Simulation summary

| formula | symmetry | case | method | remark | result |
|---|---|---|---|---|---|
| GaScO3 | P6_3cm, No. 185 | - | PBE0 | - | computed least direct gap 5.80 eV; density 4.98 g/cm³ |
| AuCsTe | Pmma, No. 51 | - | DD-RSH-CAM with spin-orbit coupling | - | computed band gap 2.23 eV |
| ordered Mg0.75Zn0.25S | Pmn2_1, No. 31 | (210) face | r²SCAN | - | surface energy 0.59 J/m2 |
| Pu3Cu2Si3 | Cmcm | - | r²SCAN | - | formation energy -0.52 eV/atom |
| ThWB4 | Cmmm | - | r²SCAN | - | volume 11.4 Å³/atom |
| Co4Mn3Ge | I4/mmm, No. 139 | - | r²SCAN | - | net magnetic moment 1.63 μB/atom |
| Sn3Co2S3 | R-3, No. 148 | (10-11) face, no spin | r²SCAN | may be polar | surface energy 0.91 J/m2 |
| Co6Mn5Ge | P-3m1, No. 164 | - | r²SCAN | - | density 8.46 g/cm³; energy above competing phases 46 meV/atom; cohesive energy 4.20 eV/atom; states at Fermi level 0.56 per eV per atom |